DFT results

elementary step RuCl2* → RuCl* + Cl* on RuSi(110) (CsCl structure, Ru/Si termination) precovered with 14.4 Si nm⁻², periodic surface cell of 0.97 square nanometres by rev-vdW-DF2 (remark: this method missed its lab check on clean surfaces' barriers; the surface itself rearranges; an adsorbed state may be short-lived; the saddle has no imaginary mode on a rigid slab; a lower path, on which other bonds change too, may exist) → E_a from the adsorbed reactant 0.47 eV
wurtzite ZnO(10-10) fluorinated to 11.9 F/nm², Cl atom (bonded to 3 Zn of the surface) of reacted TiCl4 (split into Cl3Ti (on F, O and Zn) and Cl (on Zn)), coverage 0.75 × 10¹⁴ cm⁻² by r2SCAN on r2SCAN+rVV10 geometries (remark: the surface is metastable, as it has a lower form; other products may be lower) → ground-state q_Bader(Cl) -0.59 e, Cl Bader charge (core-hole state, incl. hole charge) 0.04 e, increase in the adsorbate's Bader electron population with the core hole (an overestimate of the charge transfer) 0.29
α-quartz SiO2(0001) with 9.7 geminal silanols per nm², Si atom (in SiH3; bonded to 3 H, and to O of the surface) of the adsorbed product of the step O-H* + SiH3(NiPr2) → O-SiH3* + HNiPr2, coverage 0.70 per nm² by r2SCAN on r2SCAN+rVV10 geometries (remark: the product may have lower forms) → ground-state q_Bader(Si) 2.79 e, Si Bader charge (core-hole state, incl. hole charge) 2.18 e, increase in the adsorbate's Bader electron population with the core hole (an overestimate of the charge transfer) 0.24
a-InZnO (In:Zn = 1:3), In atom (bonded to 6 O; 3.90 Å from the defect) at interstitial H (charge -1; as H on metal; nearest metals Zn at 1.7 Å, In at 1.9 Å, Zn at 2.2 Å, In at 2.5 Å and Zn at 2.9 Å) by r²SCAN (remark: such values missed their lab check, which had only other elements; a learned potential made the glass; usually not the lowest form at this charge) → C_Q(¹¹⁵In) -213 MHz, electric field gradient asymmetry parameter 0.64